Simulation summary

[DFT-PBEsol] tetragonal NaHg2GaO4 (space group I-42m): Voigt–Reuss–Hill shear modulus = 14.75 GPa, Young's modulus (Voigt–Reuss–Hill average) = 41.66 GPa, C11 = 110.5 GPa, C12 = 76.11 GPa, C13 = 77.29 GPa, C33 = 74.34 GPa
[EAM (force field)] triclinic Ta2Mo9 (space group P-1): Voigt–Reuss–Hill shear modulus = 111.3 GPa, Young's modulus (Voigt–Reuss–Hill average) = 290.6 GPa, Poisson's ratio (Hill) = 0.306, polycrystalline longitudinal sound velocity = 5.861 km/s, isotropic aggregate V_S = 3.100 km/s, θ_D^el = 409.6 K
[PET-OMat-S (machine-learned potential)] tetragonal Sc3PdAg2 (space group P4/mmm): Voigt–Reuss–Hill shear modulus = 27.48 GPa, Young's modulus (Voigt–Reuss–Hill average) = 74.51 GPa, C11 = 107.0 GPa, C12 = 74.62 GPa, C13 = 76.97 GPa, C33 = 104.0 GPa
[DFT-PBEsol] Cs2RbMnO4 (space group Imm2): Voigt–Reuss–Hill shear modulus = 11.28 GPa, Young's modulus (Voigt–Reuss–Hill average) = 29.23 GPa, largest atomic spin magnetic moment = 1.447 μ_B, Poisson's ratio (Hill) = 0.296, polycrystalline longitudinal sound velocity = 2.969 km/s, isotropic aggregate V_S = 1.599 km/s
[PET-OMAD-S+D3(BJ) (machine-learned potential)] monoclinic ordered Hf0.75Ti0.25SSe (space group Cm): Voigt–Reuss–Hill shear modulus = 32.63 GPa, Young's modulus (Voigt–Reuss–Hill average) = 79.07 GPa, Poisson's ratio (Hill) = 0.211
[PET-OMAD-S (machine-learned potential)] NbMoWPt2Si6 (space group Cm): Voigt–Reuss–Hill shear modulus = 74.01 GPa, Young's modulus (Voigt–Reuss–Hill average) = 197.0 GPa, maximum zone-centre vibrational frequency of the computational cell = 398.6 cm-1, formation energy referenced to the Cm phases of NbMo2Pt2Si6 and NbW2Pt2Si6 = 2.571 meV per atom, Poisson's ratio (Hill) = 0.331, polycrystalline longitudinal sound velocity = 5.453 km/s
[MACE-MPA-0 (machine-learned potential)] cubic MnRuCoSi (space group F-43m): Voigt–Reuss–Hill shear modulus = 103.5 GPa, Young's modulus (Voigt–Reuss–Hill average) = 266.7 GPa, C11 = 312.0 GPa, C12 = 159.8 GPa, C44 = 127.2 GPa, Poisson's ratio (Hill) = 0.289
[PET-OMat-S (machine-learned potential)] Hf6ReW2Pt3 (space group Cmmm): Voigt–Reuss–Hill shear modulus = 65.95 GPa, Young's modulus (Voigt–Reuss–Hill average) = 176.2 GPa, maximum zone-centre vibrational frequency of the computational cell = 177.9 cm-1, formation energy referenced to the P4/mmm phases of Hf2RePt and Hf2WPt = 6.152 meV per atom, Poisson's ratio (Hill) = 0.336, polycrystalline longitudinal sound velocity = 3.982 km/s
[PET-OMat-S (machine-learned potential)] FePtNi2 (space group I4/mmm): Voigt–Reuss–Hill shear modulus = 101.8 GPa, Young's modulus (Voigt–Reuss–Hill average) = 256.7 GPa, C11 = 246.5 GPa, C12 = 138.4 GPa, C13 = 140.0 GPa, C33 = 281.1 GPa
[DFT (LDA)] K3NaH4 (space group Pm-3m): Voigt–Reuss–Hill shear modulus = 13.89 GPa, Young's modulus (Voigt–Reuss–Hill average) = 33.56 GPa, Poisson's ratio (Hill) = 0.208, polycrystalline longitudinal sound velocity = 4.862 km/s, isotropic aggregate V_S = 2.953 km/s, θ_D^el = 365.3 K
[PET-OMAD-S+D3(BJ) (machine-learned potential)] Sn2BiSbSeS4 (space group Cm): Voigt–Reuss–Hill shear modulus = 19.89 GPa, Young's modulus (Voigt–Reuss–Hill average) = 52.50 GPa, maximum zone-centre vibrational frequency of the computational cell = 237.7 cm-1, formation energy referenced to the Cm phases of Sn2BiSbSe5 and Sn2BiSbS5 = 0.038 meV per atom, Poisson's ratio (Hill) = 0.320, polycrystalline longitudinal sound velocity = 3.579 km/s
[PET-MAD-S 1.6 (machine-learned potential)] orthorhombic Ti3Nb3C2 (space group Pmm2): Voigt–Reuss–Hill shear modulus = 72.23 GPa, Young's modulus (Voigt–Reuss–Hill average) = 187.4 GPa, maximum zone-centre vibrational frequency of the computational cell = 704.0 cm-1, formation energy referenced to the Pmmn phases of Nb3C and Ti3C = 7.390 meV per atom, Poisson's ratio (Hill) = 0.297, polycrystalline longitudinal sound velocity = 6.311 km/s
[EAM (force field)] CoAl12 (space group Im-3): Voigt–Reuss–Hill shear modulus = 22.06 GPa, Young's modulus (Voigt–Reuss–Hill average) = 59.55 GPa, C11 = 93.79 GPa, C12 = 52.28 GPa, C44 = 22.97 GPa, Poisson's ratio (Hill) = 0.350
[PET-MAD-S 1.6+D3(BJ) (machine-learned potential)] orthorhombic Fr3KBrCl3 (space group Amm2): Voigt–Reuss–Hill shear modulus = 3.84 GPa, Young's modulus (Voigt–Reuss–Hill average) = 10.51 GPa, maximum zone-centre vibrational frequency of the computational cell = 118.7 cm-1, formation energy referenced to the Cmmm phases of Fr3KBr4 and Fr3KCl4 = -3.060 meV per atom, Poisson's ratio (Hill) = 0.369, polycrystalline longitudinal sound velocity = 2.046 km/s
[DFT-r2SCAN] trigonal PtNi2Cu3 (space group P3m1) (remark: doubtful): Voigt–Reuss–Hill shear modulus = 80.03 GPa, Young's modulus (Voigt–Reuss–Hill average) = 210.2 GPa, C11 = 331.4 GPa, C12 = 127.0 GPa, C13 = 115.5 GPa, C33 = 310.4 GPa
[PET-OMat-S (machine-learned potential)] Cs2YbBr4 (space group I4/mmm): Voigt–Reuss–Hill shear modulus = 3.84 GPa, Young's modulus (Voigt–Reuss–Hill average) = 10.52 GPa, C11 = 31.51 GPa, C12 = 7.67 GPa, C13 = 5.11 GPa, C33 = 23.36 GPa